Calculated properties

compound, symmetry, system, functional, remark, result
hexagonal Al3Ir, P6_3/mmc, interstitial Ir, r²SCAN, "not checked against measurements; a lower path may exist; may depend on the cell's size; may not be converged with the cell's size; the crystal distorts easily, so it may depend on the cell", migration volume along c -6.8 Å³; modulus of the saddle-point imaginary phonon frequency for c-axis migration 1.5 THz
polar orthorhombic ZrO2 (space group Pca2_1) with 3.12% of the cations replaced by Lu and 3.12% by Nb, -, "unstressed, one Zr30LuNbO64 SQS, +P to −P along the lowest unconstrained path located, 32 f.u. switched", LDA, not checked against measurements, activation barrier for ferroelectric switching 30.8 meV per formula unit
the aqueous reaction H2O2 + GeH3(OH) → H2O + GeH3(OOH), -, "undissociated molecules at 1 mol/L in pure water, no explicit solvent", ωB97M-V/SMD//B3LYP-D4, checked against only a few measurements, free energy of reaction ΔG_r (T = 25 °C) 7.0 kJ/mol; reaction electronic energy -3.5 kJ/mol
C2H2 adsorbed on Si-terminated PtSi(011) (axes b < a < c), -, -, r²SCAN+rVV10//rev-vdW-DF2, the same calculation in rev-vdW-DF2 missed its lab check on binding energies, "harmonic-oscillator adsorption free energy at 10 Pa, 200 °C -1.33 eV; harmonic-oscillator adsorption free energy at 10 Pa, 300 °C -1.08 eV; harmonic-oscillator adsorption free energy at 10 Pa, 400 °C -0.83 eV"
aqueous-phase reaction between Si(CH3)3(OSiH3) and HF forming SiF(CH3)3 and SiH3(OH), -, "undissociated species, c = 1 mol/L, pure H2O as implicit solvent only", LC-ωPBE-D3(BJ)/SMD//B3LYP-D4, checked against only a few measurements; the continuum hydrates HF too weakly, free energy of reaction ΔG_r (T = 25 °C) -33.3 kJ/mol
cubic Al3Sc, Pm-3m, "free-standing [110] NW (diameter 0.95 nm), 24 atoms/cell, cell formula Al18Sc6", RPBE on rescaled r²SCAN geometries, this method missed its lab check on elements' work functions, Φ 3.73 eV
"I2 on Si-terminated MnP-type RhSi(011), axes b < a < c", -, -, optB88-vdW//rev-vdW-DF2, "the same calculation in rev-vdW-DF2 missed its lab check; some starts fell apart, so it may be short-lived", chemisorption or physisorption energy (negative if bound) -1.20 eV; reaction energy of formation from gaseous HI and gaseous H2 -1.25 eV
monoclinic HfZrO4, Pc, "C-on-O substitution, polar orthorhombic phase, Hf and Zr in alternate (001) planes, charge +1, spin 1/2, on the O site with 2 Hf and 2 Zr at a mean 2.19 Å, about C1 symmetry, nucleus: O with 2 Zr at 2.04 to 2.18 Å and 1 Hf at 2.10 Å, 2.72 Å from the atom with the most spin", PBEsol on HSE06 geometries, this charge is never the stable one, ¹⁷O hyperfine coupling (A_xx + A_yy + A_zz)/3 -7.62 MHz; ¹⁷O anisotropic HFCC A_aniso (A∥ = A_iso + 2A_aniso) -5.30 MHz; nuclear quadrupole coupling constant of ¹⁷O 1.08 MHz; site spin magnetisation (Voronoi-cell integration) 0.039 electrons
clean Si(111)-2×2 with adatoms, -, "reaction H2O(g) → OH* + H* (dissociative adsorption; OH goes to the Si adatom and H to the Si rest atom) at an adatom and the nearest rest atom (bare Si and bare Si), 1.54 nm² supercell", RPBE//r²SCAN+rVV10, r2SCAN+rVV10 missed its lab check on barriers, activation energy E_a measured from the adsorbed state 0.31 eV; TS energy relative to isolated reactants 0.22 eV; activation barrier for the reverse reaction 2.25 eV
a-SiO2 slab with 4.1 surface OH per nm², -, "reaction O-[C3H9Si]* + ZnEt2 → O-ZnEt* + [C3H9Si]Et (ZnEt2 = diethylzinc) at a full inhibitor layer of (dimethylamino)trimethylsilane (bound by SiMe3(NMe2) + H* → SiC3H9* + C2H7N; 2.8 per nm²), 1.45 nm² supercell", r²SCAN+rVV10, one patch of a glass that a learned potential made; the slab has a lower form, Bader charge of the reacting O atom at the transition state -1.60 e; Bader charge of the reacting Si atom at the transition state 2.90 e; Bader charge of the reacting Zn atom at the transition state 1.00 e; Bader charge of the reacting C atom at the transition state -0.57 e
gas-phase bond fission of SiF2ClBr yielding SiFClBr + F, -, -, CCSD(T)//ωB97X-D3(BJ), not checked against measurements, dissociation energy at 0 K 6.76 eV
charge-compensated Ga-doped tetragonal Hf0.5Zr0.5O2 (P42/nmc) with Ga on 6.25% of cation sites and vacancies on 1.56% of O sites, -, "film constrained in plane to the (001) net of the polar phase, biaxially strained by 0%, own lowest-energy orientation, alloy modeled by one Hf15Zr15Ga2O63 SQS", r²SCAN, "not checked against measurements; the tetragonal cell is distorted, and is tetragonal only on average", shortest edge length of the pseudo-cubic unit cell 5.038 Å; b_pc (a_pc ≤ b_pc ≤ c_pc) 5.079 Å; longest pseudocubic lattice parameter 5.264 Å